Calculated properties

## Sr4La2Bi2Mg3NiTa4O24 [P-1], (1-11) surface, against: InP
band alignment (HSE06, as a correction to r²SCAN) results
remark: from the mean of two faces 1.3 eV apart; about 1.0 eV less on a face of like energy
HSE06 valence band offset (hole barrier) from InP: 0.27 eV
HSE06 limiting barrier height from InP at the most stable surface: 0.27 eV